First-principles data

Task: estimate the r²SCAN result for Nb$_{4}$Mo (I4/m).
Answer: bulk resistivity × MFP, c direction 4.365 10⁻¹⁶ Ω m²

Task: estimate the PBEsol result for CaGa$_{3}$Al (I4mm) (at the lattice parameters of BaGa$_{3}$Al).
Answer: bulk resistivity × MFP, c direction 24.16 10⁻¹⁶ Ω m²

Task: estimate the r²SCAN result for Ti$_{2}$Ge (P4/nmm).
Answer: bulk resistivity × MFP, c direction 33.28 10⁻¹⁶ Ω m² and structural energy difference relative to the P$\bar{6}$2m form 35.71 meV atom⁻¹

Task: estimate the r²SCAN result for Zr$_{4}$PtGa (I422).
Answer: bulk resistivity × MFP, c direction 11.27 10⁻¹⁶ Ω m²

Q: What does r²SCAN give for AuAg$_{2}$Sn$_{2}$Sb (R$\bar{3}$m)?
A: The bulk resistivity × MFP, c direction is 18.97 10⁻¹⁶ Ω m².

Task: estimate the PBEsol result for PtCdAgZn (P4mm) (at the lattice parameters of PtAuAgZn).
Answer: bulk resistivity × MFP, c direction 10.21 10⁻¹⁶ Ω m²

Task: estimate the r²SCAN result for CaIrP (P$\bar{6}$m2) (remark: doubtful).
Answer: bulk resistivity × MFP, c direction 34.36 10⁻¹⁶ Ω m²

Q: What does PBEsol give for Ta2Zr2Ru (I4/mmm) (on the lattice of Ta2Nb2Ru)?
A: The bulk resistivity × MFP, c direction is 13.89 10⁻¹⁶ Ω m².

Task: estimate the r²SCAN result for Au$_{2}$Cu$_{3}$In (P$\bar{6}$m2).
Answer: bulk resistivity × MFP, c direction 11.66 10⁻¹⁶ Ω m²

Task: estimate the r²SCAN result for HfNiSi (I4/mmm).
Answer: bulk resistivity × MFP, c direction 7.560 10⁻¹⁶ Ω m²

Q: What does r²SCAN give for Mg$_{2}$NbCu$_{3}$ (P4/mmm)?
A: The bulk resistivity × MFP, c direction is 27.79 10⁻¹⁶ Ω m².

Q: What does r²SCAN give for TaV (P4/mmm) (3/3 superlattice)?
A: The bulk resistivity × MFP, c direction is 9.410 10⁻¹⁶ Ω m².

Task: estimate the r²SCAN result for Ta$_{2}$Ru (P4/mmm).
Answer: bulk resistivity × MFP, c direction 25.34 10⁻¹⁶ Ω m²

Task: estimate the r²SCAN result for CaAg$_{2}$As$_{2}$ (P$\bar{3}$m1).
Answer: bulk resistivity × MFP, c direction 17.16 10⁻¹⁶ Ω m²

Task: estimate the r²SCAN result for ZrLiAg (P4/nmm).
Answer: bulk resistivity × MFP, c direction 22.35 10⁻¹⁶ Ω m²

Q: What does PBEsol give for MgCd (P4/mmm)?
A: The bulk resistivity × MFP, c direction is 7.902 10⁻¹⁶ Ω m².

Q: What does PBEsol give for MoNi$_{2}$Cu (P4/mmm) (at the lattice parameters of MoPt$_{2}$Cu)?
A: The bulk resistivity × MFP, c direction is 11.06 10⁻¹⁶ Ω m².

Q: What does r²SCAN give for cobalt distannide (I4/mcm)?
A: The bulk resistivity × MFP, c direction is 19.93 10⁻¹⁶ Ω m².

Task: estimate the PBEsol result for MgSn5 (P-6m2).
Answer: bulk resistivity × MFP, c direction 10.57 10⁻¹⁶ Ω m²

Task: estimate the PBEsol result for TiNb$_{2}$Ga (P4/mmm).
Answer: bulk resistivity × MFP, c direction 13.32 10⁻¹⁶ Ω m²

Q: What does PBEsol give for BaAu3Si (R3m)?
A: The bulk resistivity × MFP, c direction is 16.72 10⁻¹⁶ Ω m² and the structural energy difference relative to the I4mm form is -9.46 meV atom⁻¹.

Q: What does r²SCAN give for IrCuMg4 (P4/mmm)?
A: The bulk resistivity × MFP, c direction is 13.84 10⁻¹⁶ Ω m².

Task: estimate the PBEsol result for HfNi$_{2}$Si$_{2}$ (I4/mmm).
Answer: bulk resistivity × MFP, c direction 7.107 10⁻¹⁶ Ω m²

Task: estimate the r²SCAN result for Cu$_{5}$In (R32).
Answer: bulk resistivity × MFP, c direction 7.565 10⁻¹⁶ Ω m²

Task: estimate the r²SCAN result for Au$_{2}$In$_{3}$ (P$\bar{3}$m1).
Answer: bulk resistivity × MFP, c direction 11.63 10⁻¹⁶ Ω m²

Task: estimate the r²SCAN result for TiHfC$_{2}$ (R$\bar{3}$m).
Answer: bulk resistivity × MFP, c direction 23.87 10⁻¹⁶ Ω m²

Task: estimate the r²SCAN result for BaAgC$_{2}$ (P4/mmm).
Answer: bulk resistivity × MFP, c direction 17.50 10⁻¹⁶ Ω m²

Task: estimate the PBEsol result for Ti2Se (P4/nmm) (on the lattice of Zr2Se).
Answer: bulk resistivity × MFP, c direction 153.4 10⁻¹⁶ Ω m²

Task: estimate the r²SCAN result for Ta$_{2}$WAl$_{3}$ (R$\bar{3}$m).
Answer: bulk resistivity × MFP, c direction 13.40 10⁻¹⁶ Ω m²

Task: estimate the r²SCAN result for Hf$_{2}$TiN$_{2}$ (R$\bar{3}$m).
Answer: bulk resistivity × MFP, c direction 18.56 10⁻¹⁶ Ω m²

Task: estimate the r²SCAN result for Y$_{5}$Te (P4/mmm).
Answer: bulk resistivity × MFP, c direction 16.52 10⁻¹⁶ Ω m²

Task: estimate the r²SCAN result for Au$_{4}$Li (I4/mmm) (at the lattice parameters of Au$_{4}$Cu).
Answer: bulk resistivity × MFP, c direction 10.99 10⁻¹⁶ Ω m²